Computed values

r2SCAN+rVV10 gives C16H12CuN4O4 [C2/c] an other spins edge below the valence band top of 0.44 eV and an other spins edge above the conduction band bottom of 1.24 eV.